crystal	symmetry	method	result
PbAs2Ta2O9	I4/mmm	PBE	crystal density 7.901 g cm⁻³; mean nearest-neighbour distance 2.035 angstrom; lattice parameter along the a axis 4.087 angstrom; c 21.72 angstrom; Ta-site bond length averaged over the 6 nearest neighbours 2.025 angstrom
SiGe	P3m1	PBE	crystal density 3.816 g cm⁻³; mean nearest-neighbour distance 2.402 angstrom; lattice parameter along the a axis 3.952 angstrom; c 12.96 angstrom; Si-site bond length averaged over the 4 nearest neighbours 2.407 angstrom